Calculated properties

Formula & System & Theory & Remark & Minimum E$_{seg}$ with respect to an equivalent bulk Al$_{3}$Sc site (negative if bound) [eV] \\
\hline
P substituting for Al at the Σ5 (310)[001] symmetric tilt grain boundary in L12 Al$_{3}$Sc & with 0.95 solute atoms per square nanometre & RPBE & not checked against measurements & -1.01 \\